CuIr3 (Cmmm) (-1.2% uniaxial strain along [100]) was studied in GGA-PBEsol, where its lowest optical phonon frequency at Γ (imaginary shown as negative) equals 70.75 1/cm.
Within HSE, N1 O1 Sb1 (Cc, #9) ((001) in-plane biaxial strain of +0.5%) is found to have a lowest optical phonon frequency at Γ (imaginary shown as negative) of 123.8 1/cm.